| crystal | symmetry | system | functional | result |
|---|---|---|---|---|
| (100)-oriented Zn2Cd3Te5 surface | I-4m2, no. 119 | 6.7 Å film | hybrid DFT (HSE06) | mean distance to the nearest neighbour 2.703 Å; distance between the film's outermost nuclei 4.980 Å; shortest distance between two atoms 2.619 Å |
| BaIn4Sb2 | C2/m | (010) surface, 5.1 Å film | DFT (PBEsol) | mean distance to the nearest neighbour 3.044 Å; distance between the film's outermost nuclei 3.416 Å; shortest distance between two atoms 2.941 Å |
| PdAu4Ag3 | - | (100) film, about 10 Å thick ({110} on the underlying tetragonal axes), with Cd for the outermost Ag | DFT (PBEsol) | mean distance to the nearest neighbour 2.821 Å; height between the outermost atoms 8.468 Å; distance from a replaced site to the nearest atom of the rest of the film 2.860 Å |
| (101)-oriented CuNiMg4 surface | P4/mcc, no. 124 | 6.0 Å film | DFT (r2SCAN) | mean distance to the nearest neighbour 2.524 Å; distance between the film's outermost nuclei 4.580 Å; shortest distance between two atoms 2.378 Å |
| Zr4RuRh | P4/mmm | (110) surface, 4.6 Å film | DFT (r2SCAN) | mean distance to the nearest neighbour 2.601 Å; distance between the film's outermost nuclei 2.260 Å; shortest distance between two atoms 2.584 Å |
| (001)-oriented Ni4Rh surface | I4/mmm, no. 139 | 8.7 Å film | DFT (r2SCAN) | mean distance to the nearest neighbour 2.439 Å; distance between the film's outermost nuclei 6.949 Å; shortest distance between two atoms 2.412 Å |
| IrLaAs2 | - | film with its surfaces parallel to the (11-20) planes, about 10 Å thick (on the ordered crystal's own axes), with Ce for the outermost La | DFT (PBEsol) | mean distance to the nearest neighbour 2.580 Å; height between the outermost atoms 8.398 Å; distance from a replaced site to the nearest atom of the rest of the film 2.896 Å |
| LaNi4In6 | I-42m | (001) surface, 4.7 Å film | DFT (r2SCAN) | mean distance to the nearest neighbour 2.574 Å; distance between the film's outermost nuclei 4.080 Å; shortest distance between two atoms 2.468 Å |
| Fe2C | Pbcm | (010) surface, 7.3 Å film | DFT (r2SCAN) | mean distance to the nearest neighbour 1.910 Å; distance between the film's outermost nuclei 6.720 Å; shortest distance between two atoms 1.825 Å |
| MgCd5Te6 | Cm | (010) surface, 6.9 Å film | hybrid DFT (HSE06) | mean distance to the nearest neighbour 2.784 Å; distance between the film's outermost nuclei 4.992 Å; shortest distance between two atoms 2.769 Å |
| (110)-oriented Au2MgCa surface | P4/mmm, no. 123 | 4.8 Å film | DFT (r2SCAN) | mean distance to the nearest neighbour 2.819 Å; distance between the film's outermost nuclei 2.749 Å; shortest distance between two atoms 2.743 Å |
| Zn3S2Te | Imm2 | (100) surface, 9.9 Å film | hybrid DFT (HSE06) | mean distance to the nearest neighbour 2.361 Å; distance between the film's outermost nuclei 8.775 Å; shortest distance between two atoms 2.268 Å |